First-principles data

Formula; Space group; Functional; Result
NaPb2ScCl8; P2/m; r2SCAN shifted to the HSE06 gap+SOC; "refractive index (589 nm, 35° from c) 1.98; index of refraction along b at a wavelength of 589 nm 1.99; refractive index for 589 nm light polarised at an angle of 35° to the a-axis 1.99"
PbAlIO6; P312, No. 149; r2SCAN shifted to the HSE06 gap; "RI at 589 nm (polarization ⊥ c) 2.01; refractive index nc at 589 nm 2.04"
Rb5AgO2S; P4/mmm, No. 123; r2SCAN+rVV10 shifted to the HSE06 gap; "RI at 589 nm (polarization ⊥ c) 1.81; refractive index nc at 589 nm 1.89"
Np(SeO3)2; P21/c; r2SCAN shifted to the HSE06 gap; "refractive index at 589 nm nearly normal to the ab plane 1.93; index of refraction along b at a wavelength of 589 nm 2.02; refractive index for 589 nm light polarised at an angle of 8° to the a-axis 2.02"
ZnNiSi2O6; C2/c, No. 15; r2SCAN+U shifted to the HSE06 gap; "refractive index for 589 nm light polarised at an angle of 9° to the a-axis 1.73; index of refraction along b at a wavelength of 589 nm 1.74; refractive index at 589 nm nearly normal to the ab plane 1.77"
Ho2Cu(SO4)2(TeO3)2; P-1, No. 2; r2SCAN shifted to the HSE06 gap; "refractive index (589 nm, 34° from c) 1.74; index of refraction at 55° to the b-axis for a wavelength of 589 nm 1.81; refractive index for 589 nm light polarised at an angle of 7° to the a-axis 1.83"
C8H8HoNO9; P-1; r2SCAN+rVV10 shifted to the HSE06 gap; "refractive index for 589 nm light polarised at an angle of 15° to the a-axis 1.53; index of refraction at 53° to the b-axis for a wavelength of 589 nm 1.84; refractive index (589 nm, 33° from c) 1.87"
C14H14Cl2N4Zn; P21; r2SCAN+rVV10 shifted to the HSE06 gap; "refractive index for 589 nm light polarised at an angle of 16° to the a-axis 1.71; index of refraction along b at a wavelength of 589 nm 1.79; refractive index (589 nm, 22° from c) 1.86"
InAsSe3S; P1; r2SCAN+rVV10 shifted to the HSE06 gap; "index of refraction at 43° to the b-axis for a wavelength of 589 nm 2.86; refractive index for 589 nm light polarised at an angle of 33° to the a-axis 2.98; refractive index (589 nm, 56° from c) 3.14"
NaCrSe2; R-3m, No. 166; r2SCAN shifted to the HSE06 gap; "RI at 589 nm (polarization ⊥ c) 3.76; refractive index nc at 589 nm 3.10"
RbCeMnTe3; Cmcm; r2SCAN+rVV10 shifted to the HSE06 gap; "refractive index along the a axis at 589 nm 2.52; index of refraction along b at a wavelength of 589 nm 2.33; refractive index nc at 589 nm 2.54"
Cs3PaSn2S6; C2/m; r2SCAN+rVV10 shifted to the HSE06 gap; "RI (λ = 589 nm, ⊥ ab plane) 2.42; index of refraction along b at a wavelength of 589 nm 2.79; refractive index along the a axis at 589 nm 2.80"
Rb4AgBr5; I4, No. 79; r2SCAN+rVV10 shifted to the HSE06 gap; "RI at 589 nm (polarization ⊥ c) 1.71; refractive index nc at 589 nm 1.70"
ScPaS4; C2/m, No. 12; r2SCAN+rVV10 shifted to the HSE06 gap; "refractive index at 589 nm nearly normal to the bc plane 2.40; index of refraction along b at a wavelength of 589 nm 2.82; refractive index (589 nm, 4° from c) 2.91"
CsNaFeO3; Cmcm, No. 63; r2SCAN+U shifted to the HSE06 gap; "refractive index along the a axis at 589 nm 2.14; index of refraction along b at a wavelength of 589 nm 2.07; refractive index nc at 589 nm 3.10"
Sr3TbRhO6; R-3c, No. 167; r2SCAN shifted to the HSE06 gap; "RI at 589 nm (polarization ⊥ c) 2.04; refractive index nc at 589 nm 2.17"
BaLaSi4N7; P6_3mc, No. 186; r2SCAN shifted to the HSE06 gap; "RI at 589 nm (polarization ⊥ c) 2.22; refractive index nc at 589 nm 2.23"
Ba2YPaO6; C2/m, No. 12; r2SCAN shifted to the HSE06 gap; "index of refraction along b at a wavelength of 589 nm 1.95; refractive index at 589 nm nearly normal to the bc plane 1.95; refractive index (589 nm, 4° from c) 1.97"
PbCdI4; C2/m; r2SCAN+rVV10 shifted to the HSE06 gap; "refractive index at 589 nm nearly normal to the bc plane 2.46; index of refraction along b at a wavelength of 589 nm 2.52; refractive index (589 nm, 7° from c) 2.57"
CdPaPuO6; P42nm; r2SCAN shifted to the HSE06 gap; "RI at 589 nm (polarization ⊥ c) 2.17; refractive index nc at 589 nm 2.25"
Dy(IO3)3·2H2O; P-1, No. 2; r2SCAN+rVV10 shifted to the HSE06 gap; "index of refraction at 13° to the b-axis for a wavelength of 589 nm 1.94; refractive index for 589 nm light polarised at an angle of 41° to the a-axis 1.97; refractive index (589 nm, 9° from c) 2.01"
KTaBr3Cl3; R3m, No. 160; r2SCAN+rVV10 shifted to the HSE06 gap; "RI at 589 nm (polarization ⊥ c) 2.09; refractive index nc at 589 nm 2.06"
Rb7H5Se; Cmcm, No. 63; r2SCAN+rVV10 shifted to the HSE06 gap; "refractive index along the a axis at 589 nm 1.76; index of refraction along b at a wavelength of 589 nm 1.80; refractive index nc at 589 nm 1.78"
CsBi(CO3)2; C2/c, No. 15; r2SCAN shifted to the HSE06 gap; "refractive index (589 nm, 17° from c) 1.73; index of refraction along b at a wavelength of 589 nm 1.78; refractive index for 589 nm light polarised at an angle of 39° to the a-axis 1.82"